Calculated properties

formula; case; theory; remark; peak interlayer shear stress (out of AbC AbbA stacking) [MPa]
bilayer of GaSe-type GaInSe2 (Se-In-Ga-Se from the bottom) on SnSe2 sliding from AbC AbbA to AbC BccB stacking; stacking written from the bottom layer up, anion sites capitalized, lattice mismatch fully accommodated by strain; DFT (LDA); not checked against measurements; 430